First-principles data

3-atom Rh cluster on α-cristobalite SiO<sub>2</sub>(101) at 4.9 F nm⁻², energetically preferred 3D or upright adsorption geometry; r²SCAN+rVV10; shortest intracluster Rh–Rh distance: 2.33 Å; shortest adsorbate–F(surface) distance: 2.44 Å; Σq_Bader over the cluster atoms: 0.08 e; net spin magnetisation of the cluster by Hirshfeld partitioning: 3.0 Bohr magnetons; cluster–support adhesion energy, E<sub>adh</sub> (gas-phase cluster fixed in the adsorbed geometry as reference, positive for binding): 0.89 eV
5-atom Rh cluster on the TiN(111) surface terminated with a monolayer of NH substituting for the next N layer, energetically preferred 3D or upright adsorption geometry; r²SCAN+rVV10 (remark: an idealized termination); shortest intracluster Rh–Rh distance: 2.35 Å; shortest adsorbate–N(surface) distance: 2.08 Å; Σq_Bader over the cluster atoms: 0.24 e; net spin magnetisation of the cluster by Hirshfeld partitioning: 4.6 Bohr magnetons; cluster–support adhesion energy, E<sub>adh</sub> (gas-phase cluster fixed in the adsorbed geometry as reference, positive for binding): 3.19 eV
6-atom Rh nanocluster on ML h-BN, energetically preferred 3D or upright adsorption geometry; r²SCAN+rVV10; shortest intracluster Rh–Rh distance: 2.31 Å; shortest adsorbate–N(surface) distance: 2.33 Å; Σq_Bader over the cluster atoms: 0.16 e; net spin magnetisation of the cluster by Hirshfeld partitioning: 5.8 Bohr magnetons; cluster–support adhesion energy, E<sub>adh</sub> (gas-phase cluster fixed in the adsorbed geometry as reference, positive for binding): 2.63 eV
a 6-atom Rh cluster on W(110), lowest flat-lying form; r²SCAN+rVV10; shortest intracluster Rh–Rh distance: 2.78 Å; shortest adsorbate–W(surface) distance: 2.43 Å; Σq_Bader over the cluster atoms: -3.76 e; net spin magnetisation of the cluster by Hirshfeld partitioning: 0.0 Bohr magnetons; cluster–support adhesion energy, E<sub>adh</sub> (gas-phase cluster fixed in the adsorbed geometry as reference, positive for binding): 31.81 eV
supported Rh_5 cluster on bare TiC(100), most stable of the structures adsorbed flat; r²SCAN+rVV10; shortest intracluster Rh–Rh distance: 2.57 Å; shortest adsorbate–C(surface) distance: 1.90 Å; Σq_Bader over the cluster atoms: -0.88 e; net spin magnetisation of the cluster by Hirshfeld partitioning: 2.1 Bohr magnetons; cluster–support adhesion energy, E<sub>adh</sub> (gas-phase cluster fixed in the adsorbed geometry as reference, positive for binding): 14.13 eV
a 2-atom Rh cluster on chlorinated monoclinic HfO2(-111), with 2.3 terminal Cl and 6.9 bridging Cl per nm², lowest form found, including any reaction with the surface; r²SCAN+rVV10 (remark: an atom lies within the surface; it reacts with the surface, and a lower structure may well be missing); shortest intracluster Rh–Rh distance: 2.60 Å; shortest adsorbate–O(surface) distance: 2.11 Å; Σq_Bader over the cluster atoms: 0.09 e; net spin magnetisation of the cluster by Hirshfeld partitioning: 0.0 Bohr magnetons; cluster–support adhesion energy, E<sub>adh</sub> (gas-phase cluster fixed in the adsorbed geometry as reference, positive for binding): 5.49 eV
a 3-atom Rh cluster on bare GaN(10-10), lowest heaped or upright form; r²SCAN+rVV10 (remark: the heaped form may be barely stable, or a saddle); shortest intracluster Rh–Rh distance: 2.35 Å; shortest adsorbate–N(surface) distance: 2.28 Å; Σq_Bader over the cluster atoms: 0.20 e; net spin magnetisation of the cluster by Hirshfeld partitioning: 4.7 Bohr magnetons; cluster–support adhesion energy, E<sub>adh</sub> (gas-phase cluster fixed in the adsorbed geometry as reference, positive for binding): 5.06 eV
supported Rh_3 cluster on bare ZrN(100), most stable of the structures adsorbed flat; r²SCAN+rVV10; shortest intracluster Rh–Rh distance: 2.77 Å; shortest adsorbate–N(surface) distance: 1.99 Å; Σq_Bader over the cluster atoms: -1.78 e; net spin magnetisation of the cluster by Hirshfeld partitioning: 0.9 Bohr magnetons; cluster–support adhesion energy, E<sub>adh</sub> (gas-phase cluster fixed in the adsorbed geometry as reference, positive for binding): 11.68 eV
adsorbed Rh cluster of size n = 3 on Mo(110), most stable of the structures adsorbed flat; r²SCAN+rVV10; shortest intracluster Rh–Rh distance: 2.78 Å; shortest adsorbate–Mo(surface) distance: 2.41 Å; Σq_Bader over the cluster atoms: -1.81 e; net spin magnetisation of the cluster by Hirshfeld partitioning: 0.0 Bohr magnetons; cluster–support adhesion energy, E<sub>adh</sub> (gas-phase cluster fixed in the adsorbed geometry as reference, positive for binding): 15.21 eV
supported Rh_5 cluster on bare RuO<sub>2</sub>(110), energetically preferred 3D or upright adsorption geometry; DFT (PBEsol) (remark: the slab's magnetism may be an artefact); shortest intracluster Rh–Rh distance: 2.38 Å; shortest adsorbate–O(surface) distance: 1.97 Å; Σq_Bader over the cluster atoms: 1.30 e; net spin magnetisation of the cluster by Hirshfeld partitioning: 0.4 Bohr magnetons; cluster–support adhesion energy, E<sub>adh</sub> (gas-phase cluster fixed in the adsorbed geometry as reference, positive for binding): 8.96 eV
Rh_2 cluster on a 1T-SnS<sub>2</sub> monolayer, energetically preferred 3D or upright adsorption geometry; r²SCAN+rVV10; shortest intracluster Rh–Rh distance: 2.54 Å; shortest adsorbate–S(surface) distance: 2.15 Å; Σq_Bader over the cluster atoms: 0.30 e; net spin magnetisation of the cluster by Hirshfeld partitioning: 1.7 Bohr magnetons; cluster–support adhesion energy, E<sub>adh</sub> (gas-phase cluster fixed in the adsorbed geometry as reference, positive for binding): 5.12 eV
Rh cluster of 2 atoms on β-Si<sub>3</sub>N<sub>4</sub>(10-10) carrying 4.5 NH<sub>2</sub>/nm² and 4.5 NH/nm², most stable of the structures adsorbed flat; r²SCAN+rVV10 (remark: may include a change of the surface itself); shortest intracluster Rh–Rh distance: 2.46 Å; shortest adsorbate–H(surface) distance: 2.08 Å; Σq_Bader over the cluster atoms: -0.11 e; net spin magnetisation of the cluster by Hirshfeld partitioning: 1.9 Bohr magnetons; cluster–support adhesion energy, E<sub>adh</sub> (gas-phase cluster fixed in the adsorbed geometry as reference, positive for binding): 2.53 eV
2-atom Rh cluster on bare C54-TiSi2(001), lowest-energy configuration found, surface reaction allowed; r²SCAN+rVV10 (remark: it reacts with the surface, and a lower structure may well be missing; the thin slab distorts; the surface is metastable, as it has a lower form); shortest intracluster Rh–Rh distance: 3.23 Å; shortest adsorbate–Si(surface) distance: 2.25 Å; Σq_Bader over the cluster atoms: -2.50 e; net spin magnetisation of the cluster by Hirshfeld partitioning: 0.0 Bohr magnetons; cluster–support adhesion energy, E<sub>adh</sub> (gas-phase cluster fixed in the adsorbed geometry as reference, positive for binding): 11.69 eV
supported cluster of 6 rhodium atoms on bare β-Mo<sub>2</sub>N(001), energetically preferred 3D or upright adsorption geometry; DFT (PBEsol); shortest intracluster Rh–Rh distance: 2.45 Å; shortest adsorbate–N(surface) distance: 1.95 Å; Σq_Bader over the cluster atoms: -2.13 e; net spin magnetisation of the cluster by Hirshfeld partitioning: 0.0 Bohr magnetons; cluster–support adhesion energy, E<sub>adh</sub> (gas-phase cluster fixed in the adsorbed geometry as reference, positive for binding): 20.58 eV
Rh_3 cluster on OH/H-terminated Si(100)-(2×1) (one OH and one H per dimer, all OH on the same side of the dimer row), lowest-energy configuration found, surface reaction allowed; r²SCAN+rVV10 (remark: may include a change of the surface itself; an atom lies within the surface; it reacts with the surface, and a lower structure may well be missing); shortest intracluster Rh–Rh distance: 2.95 Å; shortest adsorbate–Si(surface) distance: 2.22 Å; Σq_Bader over the cluster atoms: -3.35 e; net spin magnetisation of the cluster by Hirshfeld partitioning: 0.0 Bohr magnetons; cluster–support adhesion energy, E<sub>adh</sub> (gas-phase cluster fixed in the adsorbed geometry as reference, positive for binding): 13.65 eV
a 2-atom Rh cluster on monolayer 1T-PtSe2, lowest flat-lying form; r²SCAN+rVV10; shortest intracluster Rh–Rh distance: 2.91 Å; shortest adsorbate–Se(surface) distance: 2.33 Å; Σq_Bader over the cluster atoms: 0.25 e; net spin magnetisation of the cluster by Hirshfeld partitioning: 1.6 Bohr magnetons; cluster–support adhesion energy, E<sub>adh</sub> (gas-phase cluster fixed in the adsorbed geometry as reference, positive for binding): 4.79 eV
supported Rh_6 cluster on bare AlN(10-10), energetically preferred 3D or upright adsorption geometry; r²SCAN+rVV10; shortest intracluster Rh–Rh distance: 2.46 Å; shortest adsorbate–N(surface) distance: 2.06 Å; Σq_Bader over the cluster atoms: -1.01 e; net spin magnetisation of the cluster by Hirshfeld partitioning: 3.9 Bohr magnetons; cluster–support adhesion energy, E<sub>adh</sub> (gas-phase cluster fixed in the adsorbed geometry as reference, positive for binding): 10.91 eV